Calculated properties

Q: What does r²SCAN on HSE06 geometries give for a nitrogen interstitial (Nᵢ) in corundum (Al₂O₃) (charge 0, spin 1/2, about C1 symmetry, nucleus: Al with 6 O at 1.72 to 1.98 Å, 2.51 Å from the atom with the most spin) (remark: the isotropic part lacks core polarization)?
A: The ²⁷Al isotropic hyperfine coupling constant is 12.1 MHz and the axial part b of the aluminum-27 hyperfine interaction (A∥ = A_iso + 2b) is 2.97 MHz.